1. monoclinic HfO2 (space group P21/c), P on O's site, on the O site with 4 Hf neighbours at a mean 2.20 Å, net spin 1 μB at charge +4 and 0 μB at charge +3: HISS (remark: it has rearranged away from the named sites; one charge is never the lowest (negative U); an unsure charge correction; the host also self-traps holes; such values missed their lab check) FWHM at 0 K of the luminescence from hole capture by a centre of charge +3 0.50 eV
2. a-SiO2 with a surface OH coverage of 4.1 per nm², reaction C5H13O2Si* + H* → C3H8 + C2H6O2Si* at a full inhibitor layer of trimethoxy(propyl)silane (bound by Si(nPr)(OMe)3 + H* → SiC5H13O2* + CH4O; 2.8 per nm²), 1.45 nm² of surface per supercell: r²SCAN+rVV10 (remark: one patch of a glass that a learned potential made; the slab has a lower form) qB(reacting O, TS) from Bader charge analysis -1.55 e, qB(reacting H, TS) from Bader charge analysis 0.39 e, qB(reacting Si, TS) from Bader charge analysis 3.25 e, qB(reacting C, TS) from Bader charge analysis -0.61 e
3. tetragonal (P42/nmc) Hf0.5Zr0.5O2 with Si on 6.25% of the cation sites and uncompensated vacancies on 3.12% of the O sites, stress-free, one quasi-random Hf15Zr15Si2O62 cell: r²SCAN+rVV10 (remark: the tetragonal cell is distorted, and is tetragonal only on average) mean Bader charge on Si atoms 2.56 e, mean Bader charge on Hf atoms 2.73 e, mean Bader charge on Zr atoms 2.62 e, mean Bader charge on O atoms -1.38 e
4. overall reaction Rh(CH2CHCH2)(CO)2(g) + (1/4) O2(g) → Rh(s) + (5/6) CH3CHCH2(g) + (5/2) CO(g): rev-vdW-DF2 (remark: this method missed its lab check, putting depositions too far uphill) electronic contribution to the reaction energy 0.35 eV, thermodynamic driving force as ΔG of reaction at 200 °C, each gas at 1 bar -1.19 eV, thermodynamic driving force as ΔG of reaction at 300 °C, each gas at 1 bar -1.48 eV, thermodynamic driving force as ΔG of reaction at 400 °C, each gas at 1 bar -1.77 eV